DFT results

Q: What does r2SCAN+rVV10 give for Ni on the W site in strontium tungstate (SrWO4) (space group #15) (1/4 substitution)?
A: The net spin moment of the cell is 4 μB and the largest spin moment on one atom is 1.519 μB.

Task: estimate the rVV10+U result for Mn on the Hg site in cinnabar-type mercury selenide (space group #154) (1/12 substitution).
Answer: net spin moment of the cell 5 μB and largest spin moment on one atom 4.524 μB

Q: What does r2SCAN give for a neutral Na vacancy defect in NaCd2GaO4 (space group #121) (40 atoms/cell)?
A: The net spin moment of the cell is 0.926 μB and the largest spin moment on one atom is 0.089 μB.

Task: estimate the PBEsol result for a neutral N vacancy defect (next to 1 Ge, 2 Y and 1 Zn) in YZnGeN3 (space group #9) (36 atoms/cell).
Answer: net spin moment of the cell 1 μB and largest spin moment on one atom 0.068 μB

Q: What does SOGGA give for a neutral As vacancy in GaAl3P2As2 (space group Amm2) (32-atom cell) (remark: doubtful)?
A: The net spin moment of the cell is 0.443 μB and the largest spin moment on one atom is 0.027 μB.

Task: estimate the PBEsol result for neutral Cu at an interstitial site in ScMnF5 (space group #15) (28 atoms/cell).
Answer: net spin moment of the cell 19 μB and largest spin moment on one atom 4.292 μB

Task: estimate the WC result for a neutral Pt vacancy defect in CaCuPtO4 (space group #74) (28 atoms/cell) (remark: doubtful: the moment doesn't fit the electron count, so bands are partly filled on this k-mesh).
Answer: net spin moment of the cell 1.168 μB and largest spin moment on one atom 0.153 μB

Q: What does TASK give for a neutral F vacancy defect (site 1 of 4) in Ge2OF4 (space group #9) (28 atoms/cell)?
A: The net spin moment of the cell is 1 μB.

Q: What does r2SCAN give for Co on the Nb site in potassium niobate (KNbO3) (space group #99) (25% Co substitution)?
A: The net spin moment of the cell is 2 μB and the largest spin moment on one atom is 1.184 μB.

Task: estimate the PBEsol result for a neutral Al vacancy defect in ScGa3Al2N6 (space group #115) (48 atoms/cell).
Answer: net spin moment of the cell 1 μB and largest spin moment on one atom 0.371 μB

Task: estimate the r2SCAN result for manganese distannide (MnSn2) (space group #140) (remark: doubtful).
Answer: net spin moment of the cell 27.23 μB

Task: estimate the PBEsol result for Sn on the Bi site (site 1 of 2) in Rb3KNa2Bi2 (space group #156) (1/8 substitution) (remark: doubtful: the moment doesn't fit the electron count, so bands are partly filled on this k-mesh).
Answer: net spin moment of the cell 1.25 μB and largest spin moment on one atom 0.452 μB